formula  symmetry  system  measured  method  remark  computed VBM–CBM gap [eV]
CsGeSbI6  P-31c  -  -  PBEsol  -  2.3
zinc-blende ZnO  -  sheared by +1.12% between the [110] and [001] axes  unstrained ZnO (zinc blende, F-43m): band gap = 3.27 eV  PBEsol+U  -  1.0
Pt4Cu5Al3  P3m1  -  -  HISS+SOC  -  0.0
BaRu2Ga5  Immm  constrained to the BaCo2Ga5 lattice  -  PBEsol  -  0.0
Na2CuF4  P21/c  biaxial ε∥ = +2.4%, (010) plane  -  PBEsol  -  0.9
orthorhombic NdGaO3  -  -  band gap = 3.8 eV (single crystal)  LAK  -  2.3
BiBr3  P21/c  [010] axis strained uniaxially by +1%  -  PBE0@PBE  -  4.1
Rb2CaPbBr6  Fm-3m  on the lattice of Cs2CaPbBr6  -  HSE06  -  4.6
MgHgZn2TeSe3  Cm  +1.5% biaxial strain in the (001) plane  -  PBEsol  -  0.8
Zr2InN  P63/mmc  biaxial ε∥ = +0.8%, (0001) plane  -  HISS  -  0.0
C14 Laves phase TaCo2  -  [11-20] axis strained uniaxially by +1.5%  -  PBEsol  -  0.0
K2NaYb3S6  C2/m  -  -  r2SCAN-L  4f levels left out  2.7